Simulation summary

Pd$_{4}$MnTiHf$_{6}$ (I4mm, No. 107), +3% [110]/[001] shear strain
functional: PET-OMat-S (machine-learned potential)
remark: not the ground state
strain energy: 3.087 meV/atom
shearing stress (τ): 1.806 GPa

Zr$_{5}$Sb (Cmmm, No. 65)
functional: MS2
calculated bandgap energy: 0.0 eV

kesterite-type ZnCu$_{2}$GeTe$_{4}$, P = 3 GPa
functional: vdW-DF2
calculated bandgap energy: 0.0 eV

In$_{2}$Hf$_{2}$C (R-3m, No. 166)
functional: PET-OMat-S (machine-learned potential)
average volume per atom: 20 Å^3/atom